{"formula": "AlPt2Cr2Ge", "sg": "P-6m2", "xc": "r2SCAN", "volume per atom [Å³ per atom]": 14.9}
{"formula": "Co4MnTh", "sg": "P-6m2", "xc": "r2SCAN", "volume per atom [Å³ per atom]": 14.7}
{"formula": "S4N2", "sg": "P42nm", "xc": "r2SCAN+rVV10", "volume per atom [Å³ per atom]": 19.4}
{"formula": "dinitrogen monoxide", "sg": "Pnma", "xc": "rev-vdW-DF2", "volume per atom [Å³ per atom]": 16.0}